Computed values

When Cu1 La2 O6 Ti1 (C2/c, No. 15) is calculated with HSE, the volume is 13 Å^3/atom.
When Y2Pt3Si (R-3m) is calculated with r²SCAN, the ρ_calc is 12.17 g/cm3, the decomposition energy (negative if stable) is 109 meV/atom, the atomisation energy per atom is 6.19 eV/atom and the density of states at the Fermi level is 0.34 per eV per atom.
We ran r2SCAN+rVV10 on the (111) surface of Br4 Na1 Tl1 (P212121, No. 19) (remark: perhaps lowered by a distortion) and found that its surface energy σ is 0.2 J/m2.
We ran r2SCAN+rVV10 on Mo5 P3 (I4/mcm, No. 140) and found that its ρ_calc is 8.60 g/cm3, its decomposition energy (negative if stable) is 165 meV/atom, its atomisation energy per atom is 5.46 eV/atom and its density of states at the Fermi level is 0.73 per eV per atom.
We ran r²SCAN on Al9 Co2 Fe8 Si1 (P4/m, No. 83) and found that its ρ_calc is 5.71 g/cm3, its decomposition energy (negative if stable) is 50 meV/atom, its atomisation energy per atom is 4.45 eV/atom and its density of states at the Fermi level is 0.27 per eV per atom.
We ran r2SCAN+rVV10 on Co2Sb2Se5 (P2/m) (remark: the magnetic order is undecided) and found that its largest local moment is 1.13 μB, its Js is 0.06 T, its magnitude of the spin polarisation P at the Fermi energy is 63 % and its energy by which FM order is favored over the best competing order is 0.0 meV per magnetic atom.
When Fe2 Mg3 Ni3 O9 (P31m, No. 157) (start: HSE06) is calculated with DFT (HSE06), the HSE06 starting-point band gap for G0W0 is 3.21 eV.
We ran r²SCAN on H3 Ni1 Ta2 (Fd-3m, No. 227) and found that its magnetization M is 0.0 μB per atom.